{"formula": "monoclinic Al3Pd7", "sg": "C2/m", "xc": "DFT (PBEsol)", "volume [Å³ per atom]": 14.2}
{"formula": "monoclinic C2H3AgClN", "sg": "P2_1/m", "case": "at 4.5 gigapascals", "xc": "HSE06+D3", "calculated smallest direct gap [eV]": 4.248}
{"formula": "tetragonal Cd2GeN4Si", "sg": "I-42m", "case": "ε_biax = +3% in the (001) plane", "xc": "hybrid DFT (HSE06)", "calculated band gap [eV]": 1.57}
{"formula": "rhombohedral AgBaGaMg", "sg": "R3m", "xc": "v2-sregTM", "calculated band gap [eV]": 0.00}
{"formula": "tetragonal CrTi2", "sg": "I4/mmm", "xc": "SCAN", "calculated band gap [eV]": 0.00}
{"formula": "MgGa2SnN4", "sg": "Pmm2", "xc": "DFT (r2SCAN)", "remark": "doubtful: two programs disagree under PBEsol", "energy of formation [eV per atom]": -0.33}
{"formula": "UFeSe3", "sg": "Cmcm", "xc": "hybrid DFT (HSE06)", "net moment [μB per atom]": 0.80}
{"formula": "tetragonal FrNbRb2Te4", "sg": "I-42m", "xc": "DFT (r2SCAN)", "calculated smallest direct gap [eV]": 1.397}
{"formula": "monoclinic C8Si4TaTiW2", "sg": "Cm", "xc": "PET-OMAD-S (machine-learned potential)", "shear modulus (Hill average) [GPa]": 82.79, "Young's modulus (Hill average) [GPa]": 219.8, "Poisson's ratio (Hill average)": 0.327, "longitudinal speed of sound in a polycrystal [km/s]": 6.715, "transverse speed of sound in a polycrystal [km/s]": 3.402, "elastic Debye temperature [K]": 500.4}
{"formula": "rhombohedral MgO3V", "sg": "R-3", "case": "ferromagnetic configuration", "xc": "hybrid DFT (HSE06)", "net moment [μB per atom]": 0.20}
{"formula": "monoclinic BK3Sb2", "sg": "C2/c", "xc": "DFT (r2SCAN)", "volume [Å³ per atom]": 37.0}
{"formula": "orthorhombic Al2Ga5N7", "sg": "Imm2", "case": "Imm2-ordered, unlike-pair fraction 43%", "xc": "DFT (r2SCAN)", "energy of formation [eV per atom]": -0.96}
{"formula": "monoclinic AgAlCdTe3", "sg": "Cm", "xc": "PET-MAD-S 1.6 (machine-learned potential)", "lowest optical phonon at the zone centre (negative if imaginary) [cm⁻¹]": 33.72}
{"formula": "triclinic C16H14IN3Te2", "sg": "P1", "xc": "HSE06+D3(BJ)", "remark": "doubtful", "hole mass (harmonic mean over directions) [m_e]": 2.321}
{"formula": "orthorhombic In2Sb4SnZn", "sg": "Amm2", "xc": "DFT (r2SCAN)", "calculated band gap [eV]": 0.00}
{"formula": "tetragonal AgAl4Ca2Pd3", "sg": "P-4m2", "xc": "DFT (PBEsol)", "density of states within about 0.2 eV of the Fermi level [states/eV per atom]": 0.596}